intermetallic Zr3ZnIn2 (P4/mmm, no. 123) was studied in MACE-MPA-0 (machine-learned potential), where its G_Hill equals 44.66 GPa, its Hill-averaged Young's modulus equals 115.9 GPa, its elastic constant C11 equals 142.2 GPa, its elastic constant C12 equals 62.23 GPa, its elastic constant C13 equals 79.90 GPa and its elastic constant C33 equals 133.2 GPa.
Sn substituting for In in Co4InSe8 (F-43m) (1 in 4) was studied in PBEsol, where its ΔE_sub equals 0.2 eV.
Within DD-r2SCANH, Bi_{Ca} in okayamalite (Ca2B2SiO7) (1 in 8) is found to have a computed width of the largest electronic gap close to EF of 3.837 eV, a computed occupied-unoccupied gap of 3.570 eV, a net μ_spin per cell of 1 μ_B and a maximum atom-resolved spin moment of 0.224 μ_B.
Pt substituting for Ag (site 3 of 3) in Ag3P11 (Cm) (1 in 6) was studied in EV93, where its computed width of the largest electronic gap close to EF equals 0.662 eV and its computed occupied-unoccupied gap equals 0.000 eV.
A neutral Mo-on-Zn antisite in MoRh2Zn (P4/mmm) (32-atom cell) was studied in PBEsol, where its electronic density of states near the Fermi level (within about 0.4 eV) equals 0.548 states/eV per atom.
Within HSEsol+SOC, the (100) surface of CaTi2Ir2 (I4/mmm) (6.3 Å film) (remark: doubtful: it includes the strain energy of another functional's geometry) is found to have a specific surface energy of 1.9 J/m2.
Within vdW-DF-C09, ZnIn2Se2S2 (Cmm2, no. 35) is found to have a bulk modulus B0 of 45 GPa.
intermetallic MnRh6Ga (Pmmm, no. 47) was studied in mBEEF, where its electronic density of states near the Fermi level (within about 0.4 eV) equals 0.909 states/eV per atom and its maximum atom-resolved spin moment equals 3.585 μ_B.
the (110) intermetallic Ta3Nb5 surface (P4/mmm, no. 123) (11.6 Å film) was studied in r2SCAN+D3(BJ)-ATM, where its WF equals 4.6 eV.
The (100) surface of Tl2PtCl5Br (I4mm) (13.8 Å film) was studied in HSE06, where its valence band maximum below the vacuum level equals 7.7 eV.
the titanium copper silicide Ti4CuSi4 (C2/m, no. 12) was studied in HSE06, where its electronic density of states near the Fermi level (within about 0.2 eV) equals 0.336 states/eV per atom.
Neutral V_{Ta} (next to 2 Al, 6 Ta and 6 W) in intermetallic Ta6W5Al (C2/m, no. 12) (24-atom cell, from the pure elements) was studied in r2SCAN+SOC (remark: doubtful: it includes the strain energy of another functional's geometry), where its energy of formation equals 4.3 eV.